First-principles data

B₂IrRuSr (I4̄m2) by r²SCAN → DOS(EF) (with SOC) 0.31 per eV per atom